Simulation summary

compound & space group & system & theory & result \\
\hline
(11$\bar{2}$0) ordered Ga$_{0.5}$Al$_{0.5}$P surface & R3m, No. 160 & 7.7 Å film & DFT-PBEsol & mean distance to the nearest neighbour 2.332 Å; distance between the film's outermost nuclei 6.239 Å; shortest distance between two atoms 2.318 Å \\
BiNa$_{3}$ & - & thin (110)-oriented layer, about 13 Å thick, with Au for the outermost Na & DFT-PBEsol & mean distance to the nearest neighbour 3.020 Å; height between the outermost atoms 11.15 Å; distance from a replaced site to the nearest atom of the rest of the film 2.805 Å \\